Calculated properties

zinc-blende AlAs (F-43m), Mg on Al's site, charge -1; r²SCAN; Mg self-force constant (same in all directions) 7.2 eV/Å²